HSE06 run on Cd4Hg3S6Se [R3m] finished: calculated gap between filled and empty levels = 0.657 eV
LDA run on Ga4Al4PAs7 [R3], neutral Ga vacancy (site 1 of 2), 32-atom cell finished: calculated gap between filled and empty levels = 0.000 eV
r2SCAN+D4 run on Ga6Al2P7Sb [P1], Mg substituting for Al (next to 2 P and 2 Sb), 1 in 4 finished: calculated gap between filled and empty levels = 0.000 eV
r2SCAN0 run on Hg3SSeTe [Imm2], P substituting for S, 1 in 5 finished: calculated gap between filled and empty levels = 0.000 eV
r²SCAN run on SnGe3Si6 [Imm2], neutral Si vacancy (site 6 of 6), 30-atom cell (remark: doubtful: a label or description may not fit the structure that was computed) finished: calculated gap between filled and empty levels = 0.000 eV
HSE06 run on C [R-3m], substitutional S dopant (site 1 of 2), 3.57% S finished: calculated gap between filled and empty levels = 0.045 eV
HSE06 run on A15 V3As [Pm-3n], W substituting for V, 1 in 24 finished: calculated gap between filled and empty levels = 0.000 eV
DD-r2SCANH run on Rb3OI [P63/mmc], neutral Rb monovacancy, 30-atom cell finished: calculated gap between filled and empty levels = 2.505 eV, net spin moment of the cell = 1 μB, largest spin moment on one atom = 0.392 μB
r2SCAN+D3(BJ) run on In7FeSe8 [P3m1], close pair (remark: doubtful: the run may have ended in a false, metastable or unconverged electronic or spin state) finished: calculated gap between filled and empty levels = 0.000 eV
r2SCANh run on In6AlPAs6 [Imm2], Si dopant on an As site (site 3 of 3), 1 in 12 finished: calculated gap between filled and empty levels = 0.000 eV
PBEsol run on Ge5Si [P21], Al dopant on a Ge site (site 2 of 5), 1 in 20 finished: calculated gap between filled and empty levels = 0.000 eV
SCAN0 run on CaBi2O4 [C2/m], Zr substituting for Bi, 1 in 8 finished: calculated gap between filled and empty levels = 0.000 eV